Within rVV10, ordered PdSe0.5Te0.5S in P1 (remark: doubtful: the cell and its end members may not have kept one structure) is found to have an enthalpy of mixing ΔH_mix from the P21 end members Pd2SeS3 and Pd2SeTe3 of 30.02 meV per atom.